First-principles data

With DD-RSH-CAM, we obtain for Sr$_\text{Lu}$ in M-fergusonite LuNbO$_{4}$ (site fraction 1/4) a theoretical largest E$_{g}$ near the Fermi energy of 4.830 eV, a theoretical E$_{LUMO}$ − E$_{HOMO}$ of 1.020 eV, a total magnetization of the cell of 1 μ_B and a largest on-site spin moment of 0.396 μ_B.

Calculations on Y5PtAu4 (P4/mmm) with r2SCAN meta-GGA yield a mean atomic volume of 22.7 Å^3/atom.

Calculations on a neutral Mo-on-Cl antisite (site 3 of 3) in MoS2Cl3 (P21/c) (24-atom cell) with DFT-LDA (remark: doubtful: the moment doesn't fit the electron count, so bands are partly filled on this k-mesh) yield a total magnetization of the cell of 0.819 μ_B and a largest on-site spin moment of 0.638 μ_B.

With DFT (PBEsol), we obtain for the (110) facet of Ti$_{4}$MoCo$_{3}$ (P4/mmm) (10.7-Å-thick slab) a vacuum work function of 4.30 eV.

Calculations on Cr$_\text{V}$ (site 2 of 4) in CaV$_{4}$O$_{10}$ (Pm) (site fraction 1/8) with HSE06 hybrid DFT yield a density of states within about 0.4 eV of the Fermi energy of 0.026 states/eV per atom, a spin polarization around the Fermi energy of 39.14 %, a total magnetization of the cell of 1 μ_B and a largest on-site spin moment of 0.906 μ_B.

Calculations on the (110) facet of Cr$_{3}$Pd$_{7}$ (C2/m) (14.9-Å-thick slab) with DFT (PBEsol) (remark: not the ground state) yield a density of states within about 0.2 eV of the Fermi energy of 1.193 states/eV per atom, a spin polarization around the Fermi energy of 66.80 % and a largest on-site spin moment of 3.338 μ_B.

Calculations on the (100) facet of In$_{8}$Al (I4/mmm) (20.3-Å-thick slab) with r2SCAN+D4+SOC (remark: doubtful: it includes the strain energy of another functional's geometry) yield a surface energy per unit area of 0.50 J/m².

With HSE06 hybrid DFT, we obtain for LaZn2Al2 (I4/mmm) a density of states within about 0.4 eV of the Fermi energy of 0.244 states/eV per atom.

With r2SCAN+SOC, we obtain for BaSrGe$_{3}$ (Cmcm) a theoretical bandgap energy of 0.00 eV.

Calculations on a neutral Cl-on-S antisite in Hg3ZrS2Cl6 (P21/c) (48-atom cell, from the pure elements) with r2SCAN meta-GGA (remark: doubtful: it includes the strain energy of another functional's geometry) yield a formation energy E$_{f}$ of 1.02 eV.

With WC, we obtain for a (10-10) film of Hf3RhCo2Al3 (about 12 Å thick (on the ordered crystal's own axes)) a density of states within about 0.2 eV of the Fermi energy of 0.750 states/eV per atom.

Calculations on the (010) surface of SrPtCuAl5 (Imm2) (14.6 Å film) with HSE06 hybrid DFT yield a density of states within about 0.2 eV of the Fermi energy of 0.252 states/eV per atom.

Calculations on PdAgO$_{2}$ (P2/m) with MACE-MPA-0 (machine-learned potential) yield a compression modulus of 86 GPa.

With HSE06 hybrid DFT, we obtain for B$_\text{i}$ (q = 0) in NbMo$_{3}$As$_{6}$ (Cm) (30-atom supercell, referenced to the pure elements) (remark: doubtful: it includes the strain energy of another functional's geometry) a formation energy E$_{f}$ of 0.40 eV.

With DFT-LDA, we obtain for the (100) facet of InAu$_{2}$Sb (Pmmn) (8.8-Å-thick slab) a vacuum work function of 4.57 eV.

Calculations on C$_\text{i}$ (q = 0) in YAuGa$_{6}$ (P4/mmm) (32-atom host supercell) with AM05 yield a density of states within about 0.4 eV of the Fermi energy of 0.330 states/eV per atom.

With r2SCAN meta-GGA, we obtain for Ti$_{3}$FeRu$_{5}$Si$_{3}$ (Imm2) a theoretical bandgap energy of 0.27 eV.

Calculations on Te$_\text{Bi}$ (q = 0) in MgBi$_{2}$Te$_{4}$ (R$\bar{3}$m) (28-atom supercell, referenced to the pure elements) with r2SCAN+D3(BJ) yield a formation energy E$_{f}$ of 1.62 eV.

Calculations on V$_\text{Cd}$ (q = 0) (site 4 of 6) in Cd$_{6}$HgS$_{6}$Se (R3m) (42-atom supercell, referenced to the pure elements) with MACE-MPA-0 (machine-learned potential) yield a formation energy E$_{f}$ of 2.94 eV.

Calculations on Cu substituting for Mg in MgCd2HgTe4 (Pm) (1 in 4) with DFT (PBEsol) (remark: doubtful) yield a substitution energy E$_{sub}$ of 2.02 eV.

Calculations on the (110) facet of Cs$_{5}$HBr$_{4}$ (I4/mmm) (10.7-Å-thick slab) with HISS+SOC yield an ionization energy of 4.58 eV.

Calculations on V$_\text{Ga}$ (q = 0) (site 3 of 5) in ordered Ga$_{0.875}$Al$_{0.125}$P (Pm) (32-atom host supercell) with DD-r2SCANH yield a theoretical largest E$_{g}$ near the Fermi energy of 1.285 eV, a total magnetization of the cell of 3 μ_B and a largest on-site spin moment of 0.313 μ_B.

Calculations on CrTi$_{2}$MoN$_{4}$ (P3m1) with HISS yield a theoretical bandgap energy of 0.00 eV.

Calculations on Mn$_\text{Zn}$ (6-fold site) in Zn$_{2}$Mo$_{3}$O$_{8}$ (P6$_{3}$mc) (site fraction 1/4) with DFT (PBEsol) (remark: doubtful: this method may have relaxed the cell to another structure than the given one) yield a substitution energy E$_{sub}$ of 0.04 eV.

With AM05, we obtain for a (110) film of SrCa$_{4}$Mg (slab thickness of about 8 Å, indexed in the ordered cell, Ca atoms nearest the surface replaced with Ba) a density of states within about 0.2 eV of the Fermi energy of 1.376 states/eV per atom.

With DFT (PBEsol), we obtain for Sc5Ag4In (P4/mmm) a formation energy of -0.35 eV per atom.

With PET-OMat-S (machine-learned potential), we obtain for HfTi3N4 (Pmmm) a mean atomic volume of 10.2 Å^3/atom.

With HSE06+D3, we obtain for Se$_\text{i}$ (q = 0) in ScSb$_{3}$Se$_{3}$Te$_{3}$ (Cm) (30-atom host supercell) a theoretical largest E$_{g}$ near the Fermi energy of 0.573 eV and a theoretical E$_{LUMO}$ − E$_{HOMO}$ of 0.573 eV.

With BEEF-vdW, we obtain for Ni$_\text{Cu}$ (site 1 of 4) in Mg$_{3}$YCu$_{8}$ (Cm) (site fraction 1/24) a density of states within about 0.4 eV of the Fermi energy of 0.464 states/eV per atom.

With HSE06 hybrid DFT, we obtain for the (010) facet of Pd$_{4}$Au$_{3}$Sn$_{2}$ (C2/m) (4.1-Å-thick slab) (remark: doubtful) a density of states within about 0.2 eV of the Fermi energy of 0.356 states/eV per atom.

Calculations on the (001) facet of Li$_{2}$O (P4$_{2}$/mnm) (4.6-Å-thick slab) with SCAN yield an ionization energy of 4.93 eV.

With DFT-LDA, we obtain for the (11$\bar{2}$0) facet of Ca$_{2}$Mg$_{6}$Y (P6/mmm) (13.6-Å-thick slab) (remark: doubtful: it includes the strain energy of another functional's geometry) a surface energy per unit area of 0.86 J/m².